DFT results

compound & space group & system & functional & result \\
\hline
CdSb2 & I4122 & temperature: 600, bands: hse06 & Boltzmann transport with scattering in proportion to the density of states (r2SCAN's bands fitted to HSE06's, with spin-orbit coupling) & undoped Seebeck coefficient at 600 K (scattering rate proportional to the DOS) -301 uV/K \\
tetragonal tungsten disilicide & - & - & Boltzmann transport with scattering in proportion to the density of states (r2SCAN's bands fitted to HSE06's, with spin-orbit coupling) & undoped Seebeck coefficient at 600 K (scattering rate proportional to the DOS) 2 uV/K; Seebeck coefficient at 600 K and an electron concentration of 10²⁰ cm⁻³ with a scattering rate proportional to the density of states 2 uV/K; thermoelectric power for 10²⁰ holes/cm³ at 600 K in the DOS scattering model 1 uV/K \\
HfTe (hafnium telluride) & P-6m2 & - & Boltzmann transport with scattering in proportion to the density of states (r2SCAN's bands fitted to HSE06's, with spin-orbit coupling) & undoped Seebeck coefficient at 600 K (scattering rate proportional to the DOS) 62 uV/K; Seebeck coefficient at 600 K and an electron concentration of 10²⁰ cm⁻³ with a scattering rate proportional to the density of states 76 uV/K; thermoelectric power for 10²⁰ holes/cm³ at 600 K in the DOS scattering model 33 uV/K \\
AuSbTe & C2/c & temperature: 600 & scattering in proportion to the density of states in r2SCAN with spin-orbit coupling & undoped Seebeck coefficient at 600 K (scattering rate proportional to the DOS) -199 uV/K \\
ScTi2Co2Sb3 (scandium titanium cobalt antimonide) & Pmn2_1 & temperature: 600, bands: hse06 & Boltzmann transport with scattering in proportion to the density of states (r2SCAN's bands fitted to HSE06's, with spin-orbit coupling) & undoped Seebeck coefficient at 600 K (scattering rate proportional to the DOS) 217 uV/K \\
Pb7Bi4Te11Se2 & P-1 & temperature: 600, bands: hse06 & Boltzmann transport with scattering in proportion to the density of states (r2SCAN's bands fitted to HSE06's, with spin-orbit coupling) & undoped Seebeck coefficient at 600 K (scattering rate proportional to the DOS) -339 uV/K \\
antimony selenide & P-3m1 & temperature: 600, bands: hse06 & Boltzmann transport with scattering in proportion to the density of states (r2SCAN's bands fitted to HSE06's, with spin-orbit coupling) & undoped Seebeck coefficient at 600 K (scattering rate proportional to the DOS) -207 uV/K \\
HgGeS & P2_1/m & temperature: 600, bands: hse06 & Boltzmann transport with scattering in proportion to the density of states (r2SCAN's bands fitted to HSE06's, with spin-orbit coupling) & undoped Seebeck coefficient at 600 K (scattering rate proportional to the DOS) -35 uV/K \\
Cs2HgCdBr6 (cesium mercury cadmium bromide) & Fm-3m & temperature: 600, bands: hse06 & Boltzmann transport with scattering in proportion to the density of states (r2SCAN's bands fitted to HSE06's, with spin-orbit coupling) & undoped Seebeck coefficient at 600 K (scattering rate proportional to the DOS) -455 uV/K \\
scandium arsenide & P-6m2 & - & Boltzmann transport with scattering in proportion to the density of states (r2SCAN's bands fitted to HSE06's, with spin-orbit coupling) & undoped Seebeck coefficient at 600 K (scattering rate proportional to the DOS) 69 uV/K; Seebeck coefficient at 600 K and an electron concentration of 10²⁰ cm⁻³ with a scattering rate proportional to the density of states 71 uV/K; thermoelectric power for 10²⁰ holes/cm³ at 600 K in the DOS scattering model 49 uV/K \\